Computed values

According to LDA, rhombohedral lithium niobate in R3c, rhombohedral (+1.5% biaxial strain parallel to (0001)) has a lowest zone-center optical phonon frequency (negative if imaginary) of 144.8 cm⁻¹.

According to PBE, rock-salt CrN in Fm-3m (remark: not the ground state; doubtful) has a density of electronic states g(E) within roughly 0.2 eV on either side of the Fermi level of 1.161 states/eV per atom.

According to PET-MAD-S 1.6 (machine-learned potential), CsCuF2 in R-3m has a volume per atom of 17.0 A^3/atom.

At the LDA level, 1T-titanium diselenide (-0.8% biaxial strain parallel to (0001)) shows a density of electronic states g(E) within roughly 0.2 eV on either side of the Fermi level of 0.328 states/eV per atom, a mean Fermi velocity ⟨vF⟩ of 4.084 10⁵ m/s, an energy relative to the unstrained structure of 1.198 meV/atom and a ⟨σ∥⟩ (tension positive) of -1.139 GPa.